DFT results

1. monoclinic Mg2Cd3Se2Te3 (#8): GGA-PBEsol formation enthalpy -0.67 eV per atom